We ran rev-vdW-DF2 on InTe3 (P-3m1, no. 164) and found that its net magnetic moment is 0.0 μB per atom.
When Cu8Pt (I4/mmm, no. 139) is calculated with r2SCAN meta-GGA, the net magnetic moment is 0.0 μB per atom.
We ran r2SCAN meta-GGA on lithium zinc silicate (Pc, no. 7) and found that its net magnetic moment is 0.0 μB per atom.
When Li2B3N3Te (P321) is calculated with r2SCAN+rVV10, the net magnetic moment is 0.0 μB per atom.
When Al2Be3Co (P4332, no. 212) is calculated with r2SCAN meta-GGA, the net magnetic moment is 0.0 μB per atom.
We ran r2SCAN meta-GGA on CaAl12Si4O27 (P-3) and found that its net magnetic moment is 0.0 μB per atom.
We ran r2SCAN meta-GGA on Hf4N5 (I4/m) and found that its net magnetic moment is 0.0 μB per atom.
We ran HSE06+D3 on tin disulfide (P42/nmc, no. 137) and found that its net magnetic moment is 0.0 μB per atom.
We ran r2SCAN meta-GGA on TbScH4 (P4/mmm) (remark: 4f moments left out) and found that its net magnetic moment is 0.0 μB per atom.
When GaPtSi (P4/nmm, no. 129) is calculated with r2SCAN meta-GGA, the net magnetic moment is 0.0 μB per atom.
We ran DFT (PBE) on Au5Ba4Rb (Cmcm, no. 63) and found that its net magnetic moment is 0.0 μB per atom.
When Ruddlesden–Popper TiLaNaO4 is calculated with r2SCAN+rVV10, the net magnetic moment is 0.0 μB per atom.
When rock-salt barium oxide is calculated with r2SCAN meta-GGA, the net magnetic moment is 0.0 μB per atom.
When Cu2K2Te5 (Cmcm, no. 63) is calculated with r2SCAN+rVV10, the net magnetic moment is 0.0 μB per atom.
When Rh9Ba2B6 (P6/mmm, no. 191) is calculated with r2SCAN meta-GGA, the net magnetic moment is 0.0 μB per atom.
We ran DFT (PBE) on InTi2B2 (P-6m2, no. 187) and found that its net magnetic moment is 0.0 μB per atom.
We ran r2SCAN meta-GGA on Cu3LuS3 (R-3, no. 148) and found that its net magnetic moment is 0.0 μB per atom.
When InPbF7 (P21, no. 4) is calculated with r2SCAN+rVV10, the net magnetic moment is 0.0 μB per atom.
When Fe2CoSe4 (C2/m, no. 12) is calculated with r2SCAN meta-GGA, the net magnetic moment is 0.0 μB per atom.
We ran r2SCAN meta-GGA on NaCl-type vanadium monohydride and found that its net magnetic moment is 0.1 μB per atom.
We ran r2SCAN meta-GGA on GaPd2Ac (Pnma, no. 62) and found that its net magnetic moment is 0.0 μB per atom.
When Cs2Pt4AuP2 (Cmmm) is calculated with r2SCAN+rVV10, the net magnetic moment is 0.0 μB per atom.
We ran r2SCAN meta-GGA on InCu4Mn (P63mc, no. 186) and found that its net magnetic moment is 0.7 μB per atom.
We ran r2SCAN+rVV10 on NbOF3 (Imm2) and found that its net magnetic moment is 0.0 μB per atom.